compound  case  theory  remark  work-function-corrected S 2p3/2 binding energy shift vs. S with 6 bonded F neighbours in SF₆ vapour (Φ of the adsorbate-free surface added) [eV]
TiN(111), with a full layer of NH in the places of the next N  S atom (in F4S, which has no bond to the surface; bonded to 4 F) of reacted SF6 (split into F4S (with no bond to the surface) and 2 × F (on Ti)), coverage 1.08 per nm²  RPBE ΔSCF on r²SCAN+rVV10 geometries  not checked against measurements; an idealized termination; other products may be lower; a charge-transfer final state, so the main line may lie higher  -8.98